Computed values

r2SCAN+rVV10 run on Ag2As2Se5 (C2/m) finished: B_0 = 27 GPa
r2SCAN+rVV10 run on C24H28N2 (#2) finished: B_0 = 12 GPa
r2SCAN run on CuGa (#191) finished: B_0 = 108 GPa
r2SCAN run on LaAuO (#129) finished: B_0 = 80 GPa
r2SCAN run on MnIrSi (#62) finished: B_0 = 181 GPa
r2SCAN+rVV10 run on BaSrAs2 (#8) finished: B_0 = 40 GPa
r2SCAN+rVV10 run on CsEuAsS3 (#14) finished: B_0 = 26 GPa
r2SCAN+rVV10 run on Ba6Bi3O (#36) finished: B_0 = 23 GPa
r2SCAN run on NiAu2Ga2 (P21/m) finished: B_0 = 127 GPa
r2SCAN run on Y5Pd4Pt (#123) finished: B_0 = 102 GPa
r2SCAN run on Au4InP10 (#160) finished: B_0 = 92 GPa
r2SCAN run on Sr2Au3P (Fmmm) finished: B_0 = 64 GPa
r2SCAN run on AuInSn (P42/mmc) finished: B_0 = 72 GPa
r2SCAN+U run on Sr3FeSbO7 (#107) finished: B_0 = 120 GPa
r2SCAN run on VMo2CoP4 (#164) finished: B_0 = 186 GPa
r2SCAN run on LaNi4Cu8 (I4/mmm) finished: B_0 = 144 GPa
r2SCAN run on Pt7Sn (Fm-3m) finished: B_0 = 244 GPa
r2SCAN run on Ir8Pd (I4/mmm) finished: B_0 = 351 GPa
r2SCAN run on BaAuInGe2 (#107) finished: B_0 = 63 GPa
r2SCAN run on Tb3Pt2Ga9 (#71) finished: B_0 = 100 GPa
r2SCAN run on Zr2NbRu3 (Cmmm) finished: B_0 = 209 GPa
r2SCAN run on ScAlCO (R-3m) finished: B_0 = 185 GPa
r2SCAN run on NiPt3 (Pmmm) finished: B_0 = 250 GPa
r2SCAN run on Zr6InGa (#200) finished: B_0 = 102 GPa